Calculated properties

## Cd$_{3}$S$_{2}$Se (space group #119)
LDA results
VRH shear modulus G: 17.59 GPa
polycrystalline Young's modulus (Hill): 48.18 GPa
elastic constant C$_{11}$: 91.40 GPa
elastic constant C$_{12}$: 38.83 GPa
elastic constant C$_{13}$: 54.68 GPa

## TaAsCl (space group P-6m2)
PBE+D3(BJ) results
D$_{calc}$: 8.331 g/cc
average distance from each atom to its closest neighbor: 2.620 Å
unit-cell edge length a: 3.086 Å
lattice parameter c: 14.08 Å
average Cl-site bond length (3 nearest neighbors): 2.539 Å